Simulation summary

[CCSD(T)//PBE0-D3(BJ)] gas-phase reaction NbMe5 + H2O → NbMe4(OH) + CH4 (remark: not checked against measurements; the barrier from the reactants' complex may be much higher): ΔH^‡ at 298 K for one step, referenced to isolated reactants = 16.8 kJ/mol
[r2SCAN-D4//ωB97M-V] the gas-phase reaction Zr(vinyl)4 → ZrH(vinyl)3 + C2H2 (remark: not checked against measurements; the saddle lies below the separated products): one-step enthalpy of the transition state relative to the reactants at 298 K = 160.7 kJ/mol
[r2SCAN-D4//ωB97X-D3(BJ)] gas-phase reaction Ru(tmm)(CO)2 + Si(OH)(NH2)3 → RuH(OSi(NH2)3)(tmm)(CO)2, second reactant: a molecular model of a silanol on nitride; surface modeled: silicon nitride; tmm: trimethylenemethane (remark: not checked against measurements): activation enthalpy at 298 K relative to the separated reactants on the triplet surface = 151.8 kJ/mol
[r2SCAN-D4//PBE0-D3(BJ)] gas-phase reaction Hf(NEtMe)4 + HF → HfF(NEtMe)3 + HNEtMe (remark: not checked against measurements; the reactants first form a complex; a lower saddle may have been missed; the barrier from the reactants' complex may be much higher): ΔH^‡ at 298 K for one step, referenced to isolated reactants = -58.2 kJ/mol
[PBE0-D3(BJ)//ωB97X-D3(BJ)] the gas-phase protolysis MoO2Cl2 + HI → MoO2ClI + HCl (remark: the same calculation in ωB97M-V missed its lab check on activation energies): Δ‡H at 298 K (singlet PES, referenced to separated reactants) = 44.9 kJ/mol
[ωB97M-V//ωB97X-D3(BJ)] the gas-phase protolysis TiF4 + (CH3)3CNH2 → Ti((CH3)3CNH)F3 + HF (remark: this method missed its lab check on activation energies; the saddle lies below the separated products): Δ‡H at 298 K (singlet PES, referenced to separated reactants) = 61.5 kJ/mol
[r2SCAN+rVV10//PBE0-D3(BJ)] the gas-phase reaction Al(N(CH3)2)2(EtCp) → AlH(N(CH3)2)(EtCp) + CH3NCH2 (remark: the same calculation in ωB97M-V missed its lab check on main-group barriers): Eyring activation enthalpy at 298 K (single step) = 162.3 kJ/mol
[CCSD(T)//ωB97X-D3(BJ)] gas-phase reaction RuO4 + SiH3NHSiH3 → RuO3(N(SiH3)2)(OH), second reactant: a molecular model of an imide bridge; surface modeled: silicon nitride (remark: not checked against measurements; spin-contaminated; part of the path wasn't followed, so the barrier may be higher): Δ‡H at 298 K (singlet PES, referenced to separated reactants) = 110.5 kJ/mol
[PBE0-D3(BJ)] the gas-phase reaction MoCpMe(CO)3 + SiH4 → MoCpH(CO)3 + SiH3Me (remark: not checked against measurements; oxidative addition wasn't searched): ΔH^‡ at 298 K for one step, referenced to isolated reactants = 180.9 kJ/mol, activation entropy at 298 K and 1 bar for a single step, relative to separated reactants = -146 J/(mol K)
[r2SCAN-D4//PBE0-D3(BJ)] gas-phase reaction ZnMe(O2CH) → ZnHMe + CO2 (remark: not checked against measurements): one-step enthalpy of the transition state relative to the reactants at 298 K = 121.7 kJ/mol
[ωB97M-V//ωB97X-D3(BJ)] gas-phase reaction MoCl5 + cyclo[OSiH2OSiH2OSiH2] → Mo(OSiH2OSiH2OSiH2Cl)Cl4, second reactant: a molecular model of a siloxane ring of three Si; surface modeled: silica (remark: not checked against measurements): 298 K activation enthalpy for the doublet channel measured from the separated-reactant asymptote = 44.5 kJ/mol
[CCSD(T)//ωB97X-D3(BJ)] gas-phase addition pathway from RuO4 + SiH2Cl2 to RuO3(SiH2ClO)Cl (remark: not checked against measurements): Δ‡H at 298 K (singlet PES, referenced to separated reactants) = 115.7 kJ/mol
[ωB97M(2)//PBE0-D3(BJ)] gas-phase reaction Mg(OMe)2 → MgH(OMe) + HCHO (remark: not checked against measurements; the saddle lies below the separated products): one-step enthalpy of the transition state relative to the reactants at 298 K = 160.1 kJ/mol
[r2SCAN-D4//PBE0-D3(BJ)] gas-phase reaction ReO3(OiPr) → ReO3(OH) + propene (remark: not checked against measurements): one-step enthalpy of the transition state relative to the reactants at 298 K = 167.0 kJ/mol
[r2SCAN-D4//ωB97X-D3(BJ)] abstraction RhH(CO)4(g) + H(g) → Rh(CO)4(g) + H2(g) (remark: the same calculation in ωB97M-V missed its lab check on activation energies): 298 K activation enthalpy for the doublet channel measured from the separated-reactant asymptote = -12.5 kJ/mol
[CCSD(T)//PBE0-D3(BJ)] gas-phase reaction SiI3N(C(CH3)(NCH(CH3)2))(CH(CH3)2) → CH3CH(CH3)NC(CH3)NC(CH3)CH3 + SiHI3 (remark: the same calculation in ωB97M-V missed its lab check on main-group barriers): Eyring activation enthalpy at 298 K (single step) = 212.3 kJ/mol
[r2SCAN-D4//PBE0-D3(BJ)] gas-phase reaction W(OtBu)6 + NH3 → W(NH2)(OtBu)5 + tBuOH (remark: not checked against measurements; the barrier from the reactants' complex may be much higher): ΔH^‡ at 298 K for one step, referenced to isolated reactants = 179.4 kJ/mol
[ωB97M(2)//PBE0-D3(BJ)] gas-phase reaction WO2(NMe2)2 → WO2H(NMe2) + MeN=CH2 (remark: not checked against measurements): one-step enthalpy of the transition state relative to the reactants at 298 K = 209.7 kJ/mol
[ωB97M-V//PBE0-D3(BJ)] the gas-phase reaction Zr(OMe)4 + H2O → Zr(OH)(OMe)3 + MeOH (remark: not checked against measurements; the saddle lies below the separated products; the reactants first form a complex; the barrier from the reactants' complex may be much higher): ΔH^‡ at 298 K for one step, referenced to isolated reactants = -7.2 kJ/mol, activation Gibbs energy ΔG‡ at 298 K and 1 bar for a single step, with separated reactants as the zero of energy = 34 kJ/mol, activation Gibbs energy ΔG‡ at 500 K and 1 bar for a single step, with separated reactants as the zero of energy = 62 kJ/mol, activation Gibbs energy ΔG‡ at 700 K and 1 bar for a single step, with separated reactants as the zero of energy = 89 kJ/mol
[CCSD(T)//ωB97X-D3(BJ)] the gas-phase addition MoO2Br2 + SiH2Cl2 → MoO(SiH2ClO)Br2Cl (remark: not checked against measurements; its basis overbinds saddles with such heavy atoms, so the barrier is probably too low): Δ‡H at 298 K (singlet PES, referenced to separated reactants) = 81.6 kJ/mol
[ωB97M-V//ωB97X-D3(BJ)] the gas-phase protolysis Rh(CH2CHCH2)3 + HCl → Rh(CH2CHCH2)2Cl + CH3CHCH2 (remark: this method missed its lab check on activation energies): Δ‡H at 298 K (singlet PES, referenced to separated reactants) = 41.3 kJ/mol
[PBE0-D3(BJ)//ωB97X-D3(BJ)] gas-phase reaction CoCp(CO) + B(OH)(OSiH3)2 → CoH(OB(OSiH3)2)Cp(CO), second reactant: a molecular model of boron's hydroxyl; surface modeled: silica (remark: not checked against measurements): activation enthalpy at 298 K relative to the separated reactants on the triplet surface = 126.4 kJ/mol
[PW6B95-D3(BJ)//ωB97X-D3(BJ)] gas-phase reaction MoOCl4 + Si(OH)(OSiH3)3 → MoO(OH)Cl3 + SiCl(OSiH3)3, second reactant: a molecular model of a lone silanol; surface modeled: silica (remark: not checked against measurements): Δ‡H at 298 K (singlet PES, referenced to separated reactants) = 44.9 kJ/mol
[PBE0-D3(BJ)] gas-phase reaction SiMeCl3 + H2O → SiMeCl2(OH) + HCl (remark: not checked against measurements; the barrier from the reactants' complex may be much higher): ΔH^‡ at 298 K for one step, referenced to isolated reactants = 71.3 kJ/mol, activation entropy at 298 K and 1 bar for a single step, relative to separated reactants = -146 J/(mol K)